Computed values

formula  space group  theory  mean distance from the P site to its 4 nearest neighbours [Å]
In2GaAs2P  Cm  DFT (r2SCAN)  2.510